We ran GGA-PBE on cubic Fe3Ru4Ge (Im-3m) and found that its magnetic moment is 0.00 μB/atom. We ran r²SCAN+rVV10 on cubic RbIn2AsF6 (F-43m) and found that its density is 4.46 g/cm^3, its signed distance to the hull of all other phases (positive above) is 478 meV/atom and its energy of cohesion is 3.55 eV atom⁻¹.